{"formula": "vacancy-compensated Mg-doped Pca2₁ HfO₂, Mg on 3.12% of cation sites and vacancies on 1.56% of O sites", "case": "(111) film, 0% biaxial strain, Hf₃₁MgO₆₃ SQS cell, homogeneous polarization switching with polar and spacer layers interchanged", "xc": "LDA", "remark": "not checked against measurements", "total energy change on polarization reversal with the dopant configuration frozen [meV per formula unit]": 20.6, "½ΔP on switching, c-axis component [μC/cm²]": 53.7}
{"formula": "vacancy-compensated Sc-doped Pca2₁ ZrO₂, Sc on 6.25% of cation sites and vacancies on 1.56% of O sites", "case": "(111) film, -2% biaxial strain, Zr₃₀Sc₂O₆₃ SQS cell, homogeneous polarization switching via the tetragonal phase", "xc": "r2SCAN", "remark": "not checked against measurements", "total energy change on polarization reversal with the dopant configuration frozen [meV per formula unit]": 0.7, "½ΔP on switching, c-axis component [μC/cm²]": 51.0}